Calculated properties

At the r2SCAN+rVV10 shifted to the HSE06 gap level, HgRbSe (Pmm2) shows a zero-frequency electronic refractive index of 2.07, an ion-clamped dielectric constant of 4.30, a RI at 589 nm of 2.25, a long-wavelength Δn of 0.689, an optical anisotropy Δn (589 nm) of 0.940 and a direct-transition absorption onset at α = 1 × 10⁴ cm⁻¹ of 2.77 eV.

At the r2SCAN level, FrPtIO6 (P312) shows an electron DOS effective mass of 2.9 m₀, a NC (300 K) of 1.2e+20 cm^-3, an energy separation between the two lowest conduction bands of 0.66 eV, an effective hole mass of 13 m₀, a valence band DOS mass of 23 m₀ and an effective density of states in the valence band at 300 K of 2.8e+21 cm^-3.

According to r2SCAN, AuCu₂Pt (Cmmm) has an atomic volume of 13.9 Å³ per atom.

At the r2SCAN level, SnGa₃Au₄La₂ (P4̄m2) shows a plasma energy of 4.95 eV, a √⟨v_F²⟩ of 6.70 ×10⁵ m/s, a product of resistivity and mean free path of 14.2 ×10⁻¹⁶ Ω m², a minimum plasma frequency of 4.18 eV, a maximum plasma energy ħω_p of 5.29 eV and a ρλ along the most favorable axis of 12.5 ×10⁻¹⁶ Ω m².

According to r2SCAN+U, Sr2YWO6 (P21/c) has a magnetization M of 0.10 Bohr magnetons per atom.

According to r2SCAN, Mg5GaSn6 (Cmmm) has a mean atoms-in-molecules (AIM) basin volume for Mg of 7.8 Å³, a mean atoms-in-molecules (AIM) basin volume for Ga of 22.8 Å³ and a mean atoms-in-molecules (AIM) basin volume for Sn of 36.4 Å³.

According to r2SCAN+rVV10, Y₈As₄Se₃ (C2/m) has a plasma energy of 3.01 eV, a √⟨v_F²⟩ of 4.37 ×10⁵ m/s, a product of resistivity and mean free path of 26.7 ×10⁻¹⁶ Ω m², a minimum plasma frequency of 2.82 eV, a maximum plasma energy ħω_p of 3.16 eV and a ρλ along the most favorable axis of 24.2 ×10⁻¹⁶ Ω m².

According to r2SCAN, Ni₁₃La₃B₂ (P6/mmm) has a shortest Ni–B bond length of 2.04 Å, a closest Ni–Ni contact distance of 2.44 Å and a shortest La–Ni bond length of 2.90 Å.